aqueous [ReO2F3(H2O)], octahedral, singlet by ωB97M-V/SMD//B3LYP-D4 with 12 explicit outer waters => net intrinsic atomic orbital charge of the outer-sphere water molecules 0.23 e
In-Zn-O in the amorphous phase (In:Zn at. ratio 1:2), O atom (bonded to 3 In and 1 Zn; 3.07 Å from the defect) at interstitial H (charge -1; as H on metal; nearest metals In at 1.9 Å, In at 1.9 Å, In at 3.1 Å, Zn at 3.1 Å and Zn at 3.2 Å) by LAK on r²SCAN geometries (remark: such values missed their lab check; a learned potential made the glass; usually not the lowest form at this charge) => oxygen-17 quadrupolar coupling C_Q 1.63 MHz
glassy InGaZnO4, O atom (bonded to 1 In, 1 Ga and 1 Zn; to 2 In, 1 Ga and 1 Zn without the defect; 1.71 Å from the defect) at interstitial H (charge -1; as a hydroxyl; nearest metals Zn at 2.4 Å, Zn at 2.5 Å, Zn at 2.6 Å, In at 2.6 Å and Ga at 2.8 Å) by DFT (r2SCAN) (remark: not checked against measurements; a learned potential made the glass; it may ionize in a larger cell; metals trap two of the electrons, and in HSE06 such forms are almost never as stable as charge +1; without the cell's charged background, about 0.2 eV higher per unit of positive charge; with the core hole its sign may differ) => initial-state ΔBE(O 1s) vs. the O mean in the defect-free film 0.23 eV, initial-state O 1s core-level binding energy shift relative to the same atom in the defect-free structure -0.14 eV
Al0.67Sc0.33N in the NaCl (B1) structure containing 8.33% yttrium on the metal sites, zero pressure, one Al28Sc16Y4N48 SQS by HSE06 on r²SCAN+rVV10 geometries (remark: the same calculation in r2SCAN+rVV10 missed its lab check) => total energy relative to the wurtzite structure 137.2 meV per formula unit